Formula; Space group; Method; Calculated separation of the self-trapped hole level from the CBM (any SOC correction included in the gap) [eV]
γ-indium(III) selenide; -; derived from HSE06, and from the study of self-trapping (r2SCAN+rVV10, with the carrier's self-interaction removed), with any spin-orbit correction; 1.35
AsO₄PbRb; P2₁/m, monoclinic; derived from HSE06, and from the study of self-trapping (r2SCAN, with the carrier's self-interaction removed), with any spin-orbit correction; 2.75